{"formula": "Ag11V12O36", "sg": "C2", "xc": "r2SCAN", "computed Eg [eV]": 0.00}
{"formula": "K2Ba5F12", "sg": "R-3m", "xc": "r2SCAN+rVV10", "bulk modulus B0 [GPa]": 52}
{"formula": "CaYMgTaO6", "sg": "Pc", "case": "(010) surface, against: SiC", "xc": "r2SCAN", "remark": "about 0.4 eV more on a face of like energy", "ionization energy (IE) calculated with a semilocal XC functional [eV]": 7.03, "electron affinity (semilocal DFT) [eV]": 2.11}
{"formula": "Y2GaHf3N3", "sg": "C2/m", "case": "(001) surface", "xc": "r2SCAN", "surface formation energy [J/m2]": 1.89}
{"formula": "Pb4BiMn5Te10", "sg": "C2/m", "xc": "r2SCAN+rVV10", "maximum on-site magnetic moment [μB]": 4.45, "magnetisation μ0M [T]": 0.00, "absolute DOS spin polarization at EF [%]": 0.00, "energy by which FM order is favored over the best competing order [meV per magnetic atom]": -26}
{"formula": "(100)-oriented PdAsP surface", "sg": "Pbcn", "xc": "r2SCAN", "adsorption energy of intact H2S (r²SCAN) [eV]": -0.16}
{"formula": "(100)-oriented CrB-type ZrAl surface", "xc": "r2SCAN", "surface formation energy [J/m2]": 1.88}
{"formula": "Zr5Si2P2", "sg": "Cmce", "xc": "r2SCAN", "average volume per atom [A^3/atom]": 18.3}